Computed values

- YZrP2 (space group P4/mmm): r²SCAN calculated band gap 0.00 eV